DFT results

At the r²SCAN level, a chemically disordered alloy of Ru$_{0.267}$Co$_{0.733}$Ga [Pm$\bar{3}$m] shows a mean magnitude of m$_{s}$(Co) inside atomic spheres of 0.50 Bohr magnetons.